{"formula": "Cu2Nb8O21", "sg": "C2/m", "case": "Ge_O (site 3 of 8), 1 of 21 replaced", "xc": "HSE06", "lattice parameter a [Å]": 11.06, "b-axis lattice constant [Å]": 6.413, "unit cell dimension c [Å]": 10.12, "relative variation of the volume per atom [%]": 4.337}
{"formula": "Ti3Pd3Ge2Si", "sg": "P-62m", "xc": "r2SCAN", "lattice parameter a [Å]": 6.564, "unit cell dimension c [Å]": 3.678, "calculated density [g/cm³]": 7.698, "average nearest-neighbour interatomic distance [Å]": 2.551, "average distance between Pd and its 4 nearest neighbours [Å]": 2.486}
{"formula": "InB4PSb4", "sg": "I-4", "xc": "r2SCAN", "lattice parameter a [Å]": 8.445, "unit cell dimension c [Å]": 5.366}
{"formula": "Ba2Pt4Ga3Sb", "sg": "C222", "case": "Zn_Pt (site 1 of 3), 1 of 12 replaced", "xc": "r2SCAN", "lattice parameter a [Å]": 6.525, "b-axis lattice constant [Å]": 6.539, "unit cell dimension c [Å]": 10.24, "doped-site bond distance d_avg, averaged over the 4 nearest neighbours [Å]": 2.637, "relative variation of the volume per atom [%]": 0.424}